Hf2SrBa3Se4S4 [P1, #1] was studied in ωB97X (remark: doubtful: it includes the strain energy of another functional's geometry), where its formation energy referenced to the C2 phases of Ba3SrHf2S8 and Ba3SrHf2Se8 equals -6.052 meV per atom.